First-principles data

Ti11O18 (P1), wavelength: 633, thickness: 10; r2SCAN, for the best-conducting or the mean polarisation (remark: above a zero of ε1 at 0.11 eV that is too damped to count); lowest plasmon energy ħω_p (highest-conductivity or averaged polarization) 2.51 eV
orthorhombic LuCu$_{6}$In$_{6}$ (Immm, #71); r2SCAN, for the best-conducting or the mean polarisation; lowest plasmon energy ħω_p (highest-conductivity or averaged polarization) 12.59 eV